First-principles data

Within r²SCAN, the Σ3 (110) twist grain boundary in L12 Al3Sc (remark: not checked against measurements) is found to have a work of separation to the crystal's plain, relaxed faces of 2.08 J/m² and a work of cleaving the perfect crystal on the boundary's planes of 3.17 J/m².